tetragonal Ru-Cu-Al compound RuCuAl4 in P4/mmm, neutral vacancy on the copper sublattice (V_Cu), 24-atom cell | r2SCAN | DOS near E_F (about ±0.4 eV): 0.455 states/eV per atom
monoclinic W-Ag compound W3Ag2(110) in C2/m, 8.4 Å film | r2SCAN (remark: doubtful: it includes the strain energy of another functional's geometry) | surface formation energy: 2.16 J/m2
triclinic Li2IrBr4Cl2 in P-1 | rev-vdW-DF2 | E_form: -1.12 eV atom⁻¹
rhombohedral Sc-Hf-Rh-Zn compound ScHf2Rh4Zn in R-3m, cadmium substitutional on zinc (Cd_Zn), 1 in 4 | r2SCAN+D3(BJ)-ATM | DOS near E_F (about ±0.4 eV): 0.520 states/eV per atom
tetragonal Hf-Rh-Ga compound HfRh4Ga3 in P4/mmm, neutral vacancy on the gallium sublattice (V_Ga) (site 3 of 3), 32-atom cell, from the pure elements | PBEsol | energy of formation: 1.66 eV
orthorhombic TaMoWReSe8 in Pmm2 | r2SCAN (remark: doubtful: the cells may be in different spin or electronic states, so their differences needn't come from the stated change) | DOS near E_F (about ±0.4 eV): 0.397 states/eV per atom
rhombohedral SiC in R3m, atomically thin sheet, 3 layers | HSE06 | theoretical bandgap: 2.41 eV; vs experiment: bulk SiC (phase not stated): band gap 3.3 eV
orthorhombic Ba3GeO(001) in Pnma, 14.9 Å film | r2SCAN | CBM depth below vacuum: 1.39 eV
Ga7AlSb8 in Cm, Sn substituting for Ga (site 5 of 7), 1 in 21 | PET-OMAD-S (machine-learned potential) | ΔE_sub: 0.45 eV
trigonal ZrTa5Al2C4 (zirconium tantalum aluminum carbide) in P-3m1, hafnium substitutional on tantalum (Hf_Ta) (site 3 of 3), 1 in 20 | r2SCAN+SOC (remark: doubtful: it includes the strain energy of another functional's geometry) | ΔE_sub: -0.81 eV
orthorhombic Mo-Ru-Pt-Al compound Mo5RuPtAl in Pmm2, palladium substitutional on platinum (Pd_Pt), 1 in 4 | SCAN+rVV10 (remark: doubtful: it includes the strain energy of another functional's geometry) | ΔE_sub: 1.13 eV
monoclinic ordered In0.5Ga1.5NAs in Cm | r2SCAN+D3(BJ) | mean atomic volume: 17.6 A^3/atom